* amorphous In-Ga-Zn oxide (In:Ga:Zn = 1:1:2), O atom (bonded to 3 In and 1 Zn; 3.16 Å from the defect) at an O vacancy (charge +2; the missing O was bonded to 2 In, 1 Ga and 1 Zn; nearest metals In at 2.3 Å, Zn at 2.5 Å, Ga at 2.8 Å, In at 2.8 Å and Ga at 3.0 Å): LAK on r2SCAN geometries (remark: such values missed their lab check; a learned potential made the glass) NQCC C_Q for ¹⁷O -2.79 MHz
* OH-terminated α-cristobalite SiO₂(101) with 4.9 single Si-OH groups per nm², band of the O-H stretch of hydrogen-bonded OH bonded to Si (one mode per cell) at the reacting site after the step Hf-O-H* + Hf(NMe2)4 → Hf-O-Hf(NMe2)3* + HNMe2 (earlier: HfCl4 binds at O-H and loses Cl as HCl, then H2O replaces the grafted group's Cl with OH, releasing HCl (three times)), 1.6 nm² supercell: r2SCAN+rVV10 (remark: such values missed their lab check in r2SCAN+rVV10; the product may have lower forms) harmonic frequency 2211 1/cm, harmonic wavenumber after deuteration (H → D) 1640 1/cm
* surface reaction SiH₂Cl₂* → SiHCl₂* + H* on silicon-terminated NiSi₂(111) precovered with 5.2 CH₂CHCH₂/nm², 1.15 nm² surface supercell: rev-vdW-DF2 (remark: the layer has a lower arrangement that the search missed; the barrier may be too high, as the path starts above the reactants' lowest state; the surface itself rearranges; the layer rearranges into a higher form than its reference, and a lower one may exist; the search may have missed a lower arrangement of the layer) Si-H bond length in the transition state (breaking bond) 1.63 Å, magnitude of the TS imaginary frequency with the slab atoms held fixed 328 1/cm, net Bader charge of the adsorbate at the transition state -0.33 e, zero-point vibrational energy correction to the forward reaction barrier -0.09 eV
* Si(100)(2×1)-F, one F atop each dimer atom, etch step (*Ge)2(*SiF)SiF + F(g) → Si-F-Si, with the radical bridging the two atoms whose bond has parted (F• breaking the Si-Si dimer bond; Ge in place of two of the site's Si neighbours), surface unit cell of 1.18 nm²: RPBE//r2SCAN+rVV10 (remark: not checked against measurements; its electronic state is in doubt) reaction energy with the separated reactants as the zero of energy -3.26 eV
* amorphous Ta₂O₅ slab terminated with OH at an areal density of 4.7 nm⁻², etch step *Ta + *OH + HCl(g) + H2O(g) → *Ta-Cl + H2O(g) + H2O(g) (HCl turning OH into H2O, with H2O as the proton's relay), one Ta whose initial Ta–O distances are 1.90, 1.90, 1.90, 2.04, 2.09, 2.10 Å, in a 1.27 nm² cell: r2SCAN+rVV10 (remark: not checked against measurements; a higher saddle may lie on the way; one patch of a glass that a learned potential made; the saddle covers only a later part of the step; the surface is metastable, as it has a lower form) activation energy Ea with respect to the adsorbed reactant state 0.12 eV, ETS (relative to separated reactants) -1.11 eV
* CH2OH adsorbed on Ru(10-15) precovered with 2.2 tmm per nm², 1.35 nm² cell, tmm: trimethylenemethane: rev-vdW-DF2 (remark: this method missed its lab check on clean surfaces; the layer rearranges into a lower form than its reference; the search may have missed a lower arrangement of the layer) ΔE_form with CH₄, H₂O and H₂ gases as the energy reference 0.76 eV, shift in adsorption energy vs. the clean surface (positive if weaker) 0.41 eV
* Mo₃Si [Pm3̄n, #223], chlorine hopping between interstitial positions: r²SCAN (remark: not checked against measurements; one hop wasn't confirmed by a DFT saddle, so a barrier may be higher) activation barrier for 3D migration neglecting zero-point vibrational energy 0.29 eV, 3D migration energy barrier Em with zero-point correction 0.28 eV
* NbSi₂ [P6₂22, #180], hafnium diffusion by exchange with a vacancy, replacing niobium, with a niobium-site vacancy as its partner: optB86b-vdW on r2SCAN geometries (remark: not checked against measurements) solute–vacancy binding energy (positive = attractive) 0.12 eV